Within r2SCAN+U+rVV10, Co$_{2}$VO$_{4}$ [I4$_{1}$/amd, tetragonal] is found to have a ΔE$_{f}$ of -1.7 eV atom⁻¹. Rb$_{2}$CuVS$_{4}$ [Fddd, orthorhombic] was studied in DFT-r2SCAN, where its density equals 3.19 g/cm^3, its energy above the lowest-energy combination of other phases equals -24 meV per atom and its energy of cohesion equals 3.95 eV atom⁻¹.